Calculated properties

| Compound | Space group | System | Functional | Specific surface energy [J/m^2] |
|---|---|---|---|---|
| SrRuF₆ | No. 2 | (10-1) face, top layer F, then F and F | DFT-r2SCAN | 0.24 |